First-principles data

Task: estimate the rVV10 result for CdPbSeTe [P3m1] (external pressure of 4.5 GPa) (remark: without LO-TO splitting).
Answer: highest phonon wavenumber at q = 0 (without LO–TO splitting) 177 1/cm

Q: What does PET-MAD-S 1.6+D3(BJ) (machine-learned potential) give for Mg<sub>2</sub>N<sub>3</sub>P [Cmc2<sub>1</sub>]?
A: The average lattice thermal conductivity at 300 K is 26.95 W/mK and the average lattice thermal conductivity of the isotopically pure crystal at 300 K is 27.72 W/mK.